Simulation summary

Task: estimate the r2SCAN+DMFT at 600 K with no U on the anions result for tetragonal SrVO₃ (No. 127) (double counting: following, kelvin: 600, wavelength: 633) (remark: as a metal, which may be false).
Answer: E_g from paramagnetic DMFT optics 0.0 eV and DMFT reflectance at 633 nm 6 %